First-principles data

gaseous GaH3(CO), name: carbonyltrihydridogallium / ωB97X-D3(BJ) / stockholder (Hirshfeld) charge on Ga: 0.24 e / Hirshfeld (stockholder) charge of each H atom: -0.14 e / total Hirshfeld charge of the carbon monoxide ligand: 0.16 e
gaseous Ga(CH2tBu)Cl2⁻, doublet, anion of: dichloro(neopentyl)gallium / ωB97X-D3(BJ) / stockholder (Hirshfeld) charge on Ga: 0.14 e / Hirshfeld charge on the neopentyl ligand: -0.32 e / Hirshfeld (stockholder) charge of each Cl atom: -0.40 e / Hirshfeld atomic spin population of gallium: 0.66 / Hirshfeld spin population on the neopentyl ligand: 0.18 / Hirshfeld ρs per Cl atom: 0.08
gaseous GaHI, name: hydridoiodogallium / ωB97X-D3(BJ) / stockholder (Hirshfeld) charge on Ga: 0.28 e / stockholder (Hirshfeld) charge on H: -0.10 e / stockholder (Hirshfeld) charge on I: -0.17 e / Hirshfeld atomic spin population of gallium: 0.69 / Hirshfeld atomic spin population of hydrogen: 0.15 / Hirshfeld atomic spin population of iodine: 0.16
gaseous GaBr2, name: gallium dibromide / ωB97X-D3(BJ) / stockholder (Hirshfeld) charge on Ga: 0.35 e / Hirshfeld (stockholder) charge of each Br atom: -0.18 e / Hirshfeld atomic spin population of gallium: 0.65 / Hirshfeld ρs per Br atom: 0.18
gaseous GaCl2I, name: dichloroiodogallium / ωB97X-D3(BJ) / stockholder (Hirshfeld) charge on Ga: 0.45 e / Hirshfeld (stockholder) charge of each Cl atom: -0.19 e / stockholder (Hirshfeld) charge on I: -0.08 e
gaseous GaH(AsH3), name: (arsine)hydridogallium / ωB97X-D3(BJ) / stockholder (Hirshfeld) charge on Ga: 0.07 e / Hirshfeld partial charge on the terminal hydrogen bound to the central gallium: -0.20 e / Hirshfeld charge on the arsine ligand: 0.13 e
gaseous GaH(NH3)⁻, doublet, in loosely held pieces, anion of: amminehydridogallium / ωB97X-D3(BJ) (remark: the ion is at best metastable) / stockholder (Hirshfeld) charge on Ga: -0.67 e / Hirshfeld atomic spin population of gallium: 0.91
gaseous Ga(SiH3)3⁺, doublet, cation of: tris(silyl)gallium / ωB97X-D3(BJ) / stockholder (Hirshfeld) charge on Ga: 0.39 e / least positive Hirshfeld charge on one silyl ligand: 0.15 e / most positive Hirshfeld charge on one silyl ligand: 0.24 e / Hirshfeld atomic spin population of gallium: 0.33 / lowest Hirshfeld spin population on one silyl ligand: 0.01 / highest Hirshfeld spin population on one silyl ligand: 0.35
gaseous GaBr2⁻, singlet, anion of: gallium dibromide / ωB97X-D3(BJ) / stockholder (Hirshfeld) charge on Ga: -0.05 e / Hirshfeld (stockholder) charge of each Br atom: -0.47 e
gaseous GaCl2(dmae)⁻, doublet, rearranged, anion of: dichloro(2-dimethylaminoethoxo)gallium / ωB97X-D3(BJ) / stockholder (Hirshfeld) charge on Ga: 0.21 e / Hirshfeld (stockholder) charge of each Cl atom: -0.37 e / Hirshfeld atomic spin population of gallium: 0.71 / Hirshfeld ρs per Cl atom: 0.10
gaseous GaMe2(NMe3)⁻, singlet, anion of: dimethyl(trimethylamine)gallium / ωB97X-D3(BJ) / stockholder (Hirshfeld) charge on Ga: -0.21 e / Hirshfeld charge per methyl ligand: -0.39 e / Hirshfeld charge on the trimethylamine ligand: 0.00 e
gaseous GaMePh⁺, singlet, cation of: methyl(phenyl)gallium / ωB97X-D3(BJ) / stockholder (Hirshfeld) charge on Ga: 0.81 e / net Hirshfeld charge on the Me ligand: 0.05 e / Hirshfeld charge on the phenyl ligand: 0.14 e
gaseous GaFI⁺, singlet, cation of: fluoroiodogallium / ωB97X-D3(BJ) / stockholder (Hirshfeld) charge on Ga: 0.90 e / stockholder (Hirshfeld) charge on F: -0.18 e / stockholder (Hirshfeld) charge on I: 0.29 e
gaseous GaMe(OH)2, name: dihydroxo(methyl)gallium / ωB97X-D3(BJ) / stockholder (Hirshfeld) charge on Ga: 0.61 e / net Hirshfeld charge on the Me ligand: -0.11 e / q_min (Hirshfeld, one OH ligand): -0.26 e / most positive Hirshfeld fragment charge of a hydroxo (OH) ligand: -0.25 e
gaseous GaMe2(OiPr), name: isopropoxodimethylgallium / ωB97X-D3(BJ) / stockholder (Hirshfeld) charge on Ga: 0.55 e / Hirshfeld charge per methyl ligand: -0.15 e / Hirshfeld charge of the isopropoxy group: -0.27 e
gaseous Ga(C5Me5)Me⁺, singlet, cation of: methyl(pentamethylcyclopentadienyl)gallium / ωB97X-D3(BJ) / stockholder (Hirshfeld) charge on Ga: 0.56 e / Hirshfeld charge on the pentamethylcyclopentadienyl ligand: 0.42 e / net Hirshfeld charge on the Me ligand: 0.02 e
gaseous GaH(NH2), name: amidohydridogallium / ωB97X-D3(BJ) / stockholder (Hirshfeld) charge on Ga: 0.29 e / Hirshfeld partial charge on the terminal hydrogen bound to the central gallium: -0.12 e / Hirshfeld fragment charge of the amide (NH2) ligand: -0.18 e / Hirshfeld atomic spin population of gallium: 0.79 / Hirshfeld spin density on the terminal H of the central Ga atom: 0.14 / Hirshfeld spin on NH2: 0.07
gaseous GaMeBr2⁺, doublet, cation of: dibromo(methyl)gallium / ωB97X-D3(BJ) / stockholder (Hirshfeld) charge on Ga: 0.62 e / net Hirshfeld charge on the Me ligand: 0.08 e / Hirshfeld (stockholder) charge of each Br atom: 0.15 e / Hirshfeld atomic spin population of gallium: 0.01 / Hirshfeld spin population of the methyl group: 0.00 / Hirshfeld ρs per Br atom: 0.50
gaseous GaMe3(PH3)⁻, doublet, anion of: trimethyl(phosphine)gallium / ωB97X-D3(BJ) (remark: the ion is at best metastable) / stockholder (Hirshfeld) charge on Ga: 0.30 e / Hirshfeld charge per methyl ligand: -0.31 e / Hirshfeld charge on PH3: -0.37 e / Hirshfeld atomic spin population of gallium: 0.20 / Hirshfeld spin population ρ_spin of each coordinated methyl group: 0.05 / PH3 ligand spin population (Hirshfeld): 0.70
gaseous GaCl2(dmae)⁺, doublet, cation of: dichloro(2-dimethylaminoethoxo)gallium / ωB97X-D3(BJ) / stockholder (Hirshfeld) charge on Ga: 0.51 e / lowest net atomic charge on Cl from Hirshfeld population analysis: -0.14 e / highest q_Hirshfeld among the Cl atoms: -0.13 e / Hirshfeld charge on the 2-dimethylaminoethoxo ligand: 0.76 e / Hirshfeld atomic spin population of gallium: 0.01 / lowest Hirshfeld spin population among the chlorine atoms: 0.00
gaseous GaBr⁺, doublet, cation of: gallium monobromide / ωB97X-D3(BJ) / stockholder (Hirshfeld) charge on Ga: 0.86 e / stockholder (Hirshfeld) charge on Br: 0.14 e / Hirshfeld atomic spin population of gallium: 0.66 / Hirshfeld atomic spin population of bromine: 0.34
gaseous GaMe2(SiMe3)⁺, doublet, cation of: dimethyl(trimethylsilyl)gallium / ωB97X-D3(BJ) / stockholder (Hirshfeld) charge on Ga: 0.58 e / Hirshfeld charge per methyl ligand: -0.02 e / Hirshfeld charge on the trimethylsilyl ligand: 0.45 e / Hirshfeld atomic spin population of gallium: 0.28 / Hirshfeld spin population ρ_spin of each coordinated methyl group: 0.08 / Hirshfeld spin population on the trimethylsilyl ligand: 0.55
gaseous GaH2(NEtMe)⁺, doublet, cation of: (ethylmethylamido)dihydridogallium / ωB97X-D3(BJ) / stockholder (Hirshfeld) charge on Ga: 0.58 e / Hirshfeld net atomic charge of each hydrogen atom bonded only to the central gallium atom: -0.07 e / net charge on the NEtMe moiety from Hirshfeld population analysis: 0.55 e / Hirshfeld atomic spin population of gallium: 0.02 / Hirshfeld atomic spin population of each lone hydrogen atom on the central gallium: 0.01 / Hirshfeld spin population on the NEtMe ligand: 0.95
gaseous GaF3(PMe3)⁻, doublet, in loosely held pieces, anion of: trifluoro(trimethylphosphine)gallium / ωB97X-D3(BJ) / stockholder (Hirshfeld) charge on Ga: 0.26 e / Hirshfeld (stockholder) charge of each F atom: -0.39 e / Hirshfeld atomic spin population of gallium: 0.79 / Hirshfeld ρs per F atom: 0.07